Computed values

* amorphous Ta2O5 surface at a coverage of 4.7 OH per nm², C atom (in C7H12NOZr; bonded to 3 H and N; one of 2 alike) of the adsorbed product of the step O-Zr(C5H5)(NMe2)2* + H2O → O-Zr(C5H5)(NMe2)(OH)* + HNMe2 (earlier: ZrCp(NMe2)3 binds at O-H and loses NMe2 as HNMe2), coverage = 0.79/nm2: HSE06 ΔSCF on r2SCAN+rVV10 geometries (remark: not checked against measurements; one small patch, and a learned potential made the glass; the surface is metastable, as it has a lower form; the product may have lower forms) carbon 1s binding energy minus that of carbon bonded to 3 hydrogen atoms and one nitrogen atom in gaseous ZrCp(NMe2)3 -0.31 eV
* amorphous Ga-Zn oxide (Ga:Zn = 1:5), O atom (bonded to 1 Ga and 2 Zn; to 1 Ga and 3 Zn without the defect; 2.50 Å from the defect) at an O vacancy (charge +2; the missing O was bonded to 2 Ga and 1 Zn; nearest metals Ga at 1.9 Å, Zn at 2.2 Å, Zn at 3.3 Å, Zn at 3.5 Å and Zn at 3.5 Å): HSE06 on r2SCAN geometries (remark: such values missed their lab check; a learned potential made the glass; includes a lasting rearrangement of the glass) electric quadrupole coupling constant C_Q of the O-17 nucleus 5.75 MHz